Simulation summary

diamond-cubic Ge in Fd-3m, Y on Ge's site, at the measured lattice, charge 0, spin 1/2, about C3v symmetry, nucleus: Ge with 3 Ge at 2.41 to 2.61 Å and 1 Y at 2.69 Å, 3.51 Å from the atom with the most spin, mean of 3 alike
functional: DD-PBE0 on HSE06 geometries
remark: this charge is never the stable one; probably depends on the cell's size; sensitive to the k-mesh; the isotropic part lacks core polarization
isotropic ⁷³Ge hyperfine constant: -16.9 MHz
anisotropic ⁷³Ge hyperfine coupling constant b (A∥ = a + 2b): -2.45 MHz

zinc-blende SiGe, Cr(i), an ordered alloy, charge +1, spin 5/2, about Td symmetry, nucleus: Ge with 4 Si at 2.40 to 2.46 Å and 1 Cr at 2.82 Å, 2.82 Å from the atom with the most spin, mean of 6 alike
functional: r2SCAN on HSE06 geometries
remark: the isotropic part lacks core polarization
isotropic ⁷³Ge hyperfine constant: -0.69 MHz
anisotropic ⁷³Ge hyperfine coupling constant b (A∥ = a + 2b): -0.73 MHz

rutile germanium dioxide in P42/mnm, Co(Ge), charge -2, spin 3/2, about D2h symmetry, nucleus: Ge with 6 O at 1.81 to 1.96 Å, 3.4 Å from the atom with the most spin, mean of 4 alike
functional: PBEsol on HSE06 geometries
remark: the isotropic part lacks core polarization
isotropic ⁷³Ge hyperfine constant: -1.48 MHz
anisotropic ⁷³Ge hyperfine coupling constant b (A∥ = a + 2b): -0.08 MHz

aluminum nitride, Be(Al)–Ge(Al) pair, charge +1, spin 1/2, about C1 symmetry, nucleus: Ge with 4 N at 1.87 to 1.88 Å, part of the defect, 3.75 Å from the atom with the most spin
functional: PBEsol on HSE06 geometries
remark: the isotropic part lacks core polarization
isotropic ⁷³Ge hyperfine constant: 0.69 MHz
anisotropic ⁷³Ge hyperfine coupling constant b (A∥ = a + 2b): -0.05 MHz

corundum (alumina), Ge(Al)–Mg(Al) pair, charge +1, spin 1/2, about C1 symmetry, nucleus: Ge with 6 O at 1.86 to 1.95 Å, part of the defect, 4.0 Å from the atom with the most spin
functional: DD-PBE0 on HSE06 geometries
remark: HSE06, which gave the structure, may spread the hole too far; the isotropic part lacks core polarization
isotropic ⁷³Ge hyperfine constant: 0.01 MHz
anisotropic ⁷³Ge hyperfine coupling constant b (A∥ = a + 2b): -0.04 MHz

diamond cubic Si in Fd-3m, Ge on Si's site next to interstitial Cu, charge 0, spin 1/2, about C2v symmetry, nucleus: Ge with 4 Si at 2.39 to 2.44 Å and 1 Cu at 2.79 Å, part of the defect, 2.79 Å from the atom with the most spin
functional: r2SCAN on HSE06 geometries
remark: probably depends on the cell's size; the isotropic part lacks core polarization
isotropic ⁷³Ge hyperfine constant: -17.2 MHz
anisotropic ⁷³Ge hyperfine coupling constant b (A∥ = a + 2b): -0.12 MHz